Calculated properties

Al6SbP2As3 [P31m] by PBEsol -> formation enthalpy -0.41 eV atom⁻¹
Mg3Zn3Te5Se [P31m] by PBEsol -> formation enthalpy -0.62 eV atom⁻¹
perovskite CaHfS3 by MACE-MPA-0 (machine-learned potential) -> formation enthalpy -1.76 eV atom⁻¹
Ti3F6Br2Cl4 [C2/m] by PBE+D3(BJ) -> formation enthalpy -2.41 eV atom⁻¹
ordered Sr0.25Ca0.75O [R-3m] by PBE (remark: doubtful: it includes the strain energy of another functional's geometry) -> formation enthalpy -2.86 eV atom⁻¹
SnO2 [P3121] by PBE (remark: doubtful: it includes the strain energy of another functional's geometry) -> formation enthalpy -1.29 eV atom⁻¹ [lab value: SnO2 (tetragonal, P42/mnm): formation enthalpy -580.7 kJ/mol (298 K)]
antiperovskite Ca3PbO [Pm-3m] by LAK -> formation enthalpy -1.68 eV atom⁻¹
Cs2LiVS4 [Fddd] by revPBE (remark: doubtful: it includes the strain energy of another functional's geometry) -> formation enthalpy -1.16 eV atom⁻¹
GeBi2Te4 [R3m], sheet, 1 layer by rev-vdW-DF2 -> formation enthalpy -0.12 eV atom⁻¹
MgCdSTe [R3m] by r2SCAN (remark: doubtful: it includes the strain energy of another functional's geometry) -> formation enthalpy -0.93 eV atom⁻¹
In6AlGaAs4Sb4 [Pm] by PET-OMAD-S (machine-learned potential) -> formation enthalpy -0.14 eV atom⁻¹
V2NbBC2 [P3m1] by RPBE -> formation enthalpy -0.46 eV atom⁻¹